At the DFT-r2SCAN level, ZrSn2O6 (space group P-31m) shows an a-axis lattice constant of 5.267 Å and a unit-cell edge length c of 4.579 Å. At the LAK level, a neutral Ag monovacancy in Pd6Ag2B (space group Fm-3m) (supercell size: 36 atoms, reference: pure elements) (remark: doubtful: it includes the strain energy of another functional's geometry) shows a ΔEf of 0.88 eV. According to DFT-HSE06, the LiLa2TaO6 (11-20) surface (space group R-3) (film 5.7 angstroms in thickness) (remark: doubtful: it includes the strain energy of another functional's geometry) has a surface energy γ of 0.95 J m-2. According to r²SCAN+rVV10, a Sn atom occupying a Mg lattice site in double perovskite MgLa2GeO6 (1-in-4 replacement) has a substitution energy of 7.00 eV. At the HSEsol level, the Au3In2Sb (0 1 0) surface (space group Cmcm) (film 11.1 angstroms in thickness) (remark: doubtful: it includes the strain energy of another functional's geometry) shows a surface energy γ of 0.74 J m-2. According to DFT-HSE06, a Cl atom occupying a F lattice site (next to 1 Fe and 2 Mg) in MgFeF4 (space group C2/c) (1-in-16 replacement) (remark: doubtful) has a computed maximum gap around the Fermi energy of 3.927 eV. At the DFT-HSE06 level, a (1 1 0)-oriented surface of magnesium carbodiimide (MgCN2) (space group I-42d) (film 9.5 angstroms in thickness) (remark: doubtful: the cells may differ in a second way, such as a distortion that only some of them made, so their differences needn't come from the stated change) shows an average nearest-neighbor distance of 1.409 Å and a film thickness (nucleus to nucleus) of 7.694 Å. According to rVV10, MgS2C2O6F6 (space group R-3) has a computed E_gap of 6.50 eV. At the r²SCAN+D3(BJ) level, a two-dimensional (2D) nanosheet of indium(II) sulfide (InS) (space group R-3m) (4L) shows a VBM depth below vacuum of 6.13 eV. According to DFT-HSE06, Nb substituting for Sn in L12 Ni3Sn (space group Pm-3m) (1 in 8) has a density of electronic states g(E) within roughly 0.4 eV on either side of the Fermi level of 0.283 states/eV per atom. According to DFT (LDA), a neutral Sn interstitial in Sn3Ge2 (space group I-4m2) (tin-rich, 30 atoms/cell) (remark: doubtful: it includes the strain energy of another functional's geometry) has a ΔEf of 2.10 eV. At the DFT-r2SCAN level, the MgLa2O4 (1 1 0) surface (space group Cmce) (film 12.5 angstroms in thickness) shows an electron affinity (EA) of 1.16 eV. At the SevenNet-0 (machine-learned potential) level, HfZrCSi (space group P4/mmm) shows a ΔEf of -0.33 eV/atom. At the DFT-PBEsol level, a Zn atom occupying a Pd lattice site in La4PdAg3 (space group P4/mmm) (1-in-4 replacement) shows a density of electronic states g(E) within roughly 0.4 eV on either side of the Fermi level of 0.979 states/eV per atom. At the DFT-HSE06 level, the TiAl6 (1 0 0) surface (space group C2/m) (film 14.2 angstroms in thickness) shows a computed E_gap of 0.00 eV. At the PET-OMat-S (machine-learned potential) level, AgCu3In (space group P-1) shows a B0 of 93 GPa.